DFT results

At the transition-state theory on HSE06-D3(BJ)//r2SCAN+rVV10 level, the reaction O-H* + HBpin → O-B(pin)* + H2 (HBpin = pinacolborane) on amorphous Al2O3 surface bearing 7.2 OH groups per nm² (cell footprint 1.11 nm², gas pressure set to 10 Pa) (remark: r2SCAN+rVV10 missed its lab check on sticking probabilities; a higher saddle may lie on the way; includes a surface proton's move; one patch of a glass that a learned potential made; other bonds change too; the slab has a lower form) shows a Arrhenius activation energy of the reaction from the adsorbed state (250 °C) of 0.79 eV and a log10 of the rate constant of the reaction from the adsorbed state in s⁻¹ (250 °C) of 5.0.

According to PBEsol ΔSCF on r2SCAN geometries, a H_i center in ordered Hf0.5Zr0.5O2 (Pc) (polar orthorhombic phase, Hf and Zr in alternate (001) planes, charge -1, atom: O with 2 Hf at 2.07 to 2.26 Å, 2 Zr at 2.13 to 2.49 Å and 2 O at 2.52 Å, 2.1 Å from the defect) (remark: such values missed their lab check) has a core-level O 1s binding-energy shift (relative to the same site in the perfect crystal) of -0.14 eV and a core-level O 1s binding-energy shift (relative to the mean over O's sites in the perfect crystal) of -0.37 eV.